## Ti2AuNiCu2In2 (P-4m2)
r2SCAN+rVV10 results
density of states within about 0.2 eV of the Fermi level: 0.300 states/eV per atom

## Hf3ZrC2 (Pm, monoclinic), -1% uniaxial deformation along [010]
DFT (PBEsol) results
density of states within about 0.2 eV of the Fermi level: 0.503 states/eV per atom
energy relative to the unstrained cell: 1.435 meV/atom
uniaxial stress, positive in tension: -2.768 GPa

## D019 WCo3 (P6_3/mmc, hexagonal), +2.4% equibiaxial strain in (0001), other strain components zero
HSEsol results
density of states within about 0.2 eV of the Fermi level: 0.288 states/eV per atom
spin polarisation near the Fermi level: -7.93 %
largest spin moment on one atom: 1.164 μB

## Al3Te2Se2 (C2/m, monoclinic), +1.5% biaxial strain parallel to (100)
DFT (r2SCAN) results
density of states within about 0.2 eV of the Fermi level: 0.221 states/eV per atom
energy relative to the unstrained cell: 3.541 meV/atom
mean in-plane stress, positive in tension: 1.534 GPa